niobium phosphide (I41md), freestanding (112) thin film (t = 1.09 nm), 10 atomic layers, unlike faces with the top one Nb-terminated, with 3.4 Cl atoms/nm² adsorbed in an ordered layer on the top face; r2SCAN (remark: magnetic here, unlike the bulk, perhaps spuriously); z(Cl) − z(highest film atom): 1.91 Å; smallest Cl adatom–Nb nearest-neighbour separation: 2.56 Å